HSE06-D3(BJ)//r²SCAN+rVV10 predicts that the etch step (*Si)Ge(OH)3 + H2O(g) + H2O(g) → *SiH + Ge(OH)4(g) + H2O(g) (H2O breaking the last Ge-Si back bond, with a second H2O as the proton's relay; once the site has reacted with 2 H2O) on Si0.5Ge0.5(100)-(2×1), with one H on each dimer atom (at the Ge that starts bonded to O at 1.78, O at 1.79, O at 1.80 and Si at 2.40 Å, whose 2.40 Å bond breaks, 1.22 nm² cell) (remark: not checked against measurements; one random arrangement of the alloy) has a ΔE_ads of the co-adsorbed reactant pair (negative if favorable) of -0.95 eV.
HSE06-D3(BJ)//r²SCAN+rVV10 predicts that the etch step (*N)SiF3 + HF(g) + HF(g) → *NH + HF(g) + SiF4(g) (HF breaking the last Si-N back bond, with a second HF as the proton's relay; once the site has reacted with 2 HF) on a-Si3N4 (4.3 F nm⁻², 4.3 NH nm⁻²) (at the Si that starts bonded to F at 1.57, F at 1.57, F at 1.58 and N at 1.68 Å, whose 1.68 Å bond breaks, 1.16 nm² cell) (remark: not checked against measurements; a proton is already shared or passed in the adsorbed state; one patch of a glass that a learned potential made; one site of one small amorphous model; the reference surface relaxed to a lower form; the surface is metastable, as it has a lower form) has a ΔE_ads of the co-adsorbed reactant pair (negative if favorable) of -1.28 eV.
HSE06-D3(BJ)//r²SCAN+rVV10 gives the etch step (*Si)2(*SiH)Si(OH) + HF(g) + H2O(g) → (*Si)2SiF(OH) + *SiH2 + H2O(g) (HF breaking the Si-Si dimer bond, with H2O as the proton's relay) on Si(100)-(2×1), with one OH and one H on each dimer, and every OH on the same side of the row (1.18 nm² cell) (remark: not checked against measurements; the surface is metastable, as it has a lower form) a pre-reaction coadsorption energy of both molecules, negative when bound of -1.41 eV.
ωB97M-V//r²SCAN+rVV10 gives the reaction O-Co(iPr-amd)* + H2O + H2O → O-Co(OH)* + HiPr-amd + H2O (co-reactant's ligand exchange; following O-H* + Co(iPr-amd)2 → O-Co(iPr-amd)* + HiPr-amd; the grafted Co is bonded to one O and one OH of the surface; iPr-amd = N,N'-diisopropylacetamidinato) on hydroxylated α-cristobalite SiO2(101) with 4.9 single silanols per nm² (1.63 nm² cell) (remark: not checked against measurements; the reference surface isn't in its lowest form; the reference surface relaxed to a lower form) an E_ads of both co-adsorbed molecules before reaction (negative if bound) of -1.32 eV, an overall reaction energy, from separated reactants to separated products of 1.08 eV, a reaction energy from separated reactants to adsorbed products, before desorption of -1.36 eV and a total desorption energy of the two gaseous products of 2.44 eV.
r²SCAN+rVV10 gives the etch step (*Ge)2(*GeH)Ge(SH) + HF(g) + H2O(g) → (*Ge)2GeF(SH) + *GeH2 + H2O(g) (HF breaking the Ge-Ge dimer bond, with H2O as the proton's relay) on Ge(100)-(2×1), with one SH and one H on each dimer, and every SH on the same side of the row (at a site where one Ge atom starts bonded to S at 2.26, Ge at 2.45, Ge at 2.46, Ge at 2.50 Å, 1.28 nm² cell) (remark: not checked against measurements) a pre-reaction coadsorption energy of both molecules, negative when bound of -1.16 eV, a net reaction energy including product desorption, relative to the separated reactants of -0.39 eV, a reaction energy from the separated reactants to the adsorbed products, before desorption of -0.77 eV and an E_des of the gaseous product of 0.38 eV.
rev-vdW-DF2//r²SCAN+rVV10 predicts that the etch step *YF3 + *O + HF(g) + HF(g) → *YF3-F + *O-H + HF(g) (HF splitting its H-F bond over YF3 and O, with a second HF as the proton's relay) on fluorinated bixbyite Y2O3(111), with 9.3 F per nm² (1.94 nm² cell) (remark: not checked against measurements; the surface has many forms, and lower ones may exist) has a ΔE_ads of the co-adsorbed reactant pair (negative if favorable) of -1.34 eV, an energy of the separated products relative to the separated reactants of 0.17 eV and a reaction energy from separated reactants to adsorbed products of -0.86 eV.
r²SCAN+rVV10 gives the etch step *GaF + *N + HF(g) + HF(g) → *GaF-F + *N-H + HF(g) (HF splitting its H-F bond over GaF and N, with a second HF as the proton's relay) on GaN(10-10) with all outermost Ga and N atoms singly capped by F and H respectively (0.99 nm² cell) (remark: not checked against measurements) a ΔE_ads of the co-adsorbed reactant pair (negative if favorable) of -1.19 eV, an energy of the separated products relative to the separated reactants of 0.17 eV, a reaction energy from separated reactants to adsorbed products of -0.18 eV and a desorption energy of the gas-phase product of 0.35 eV.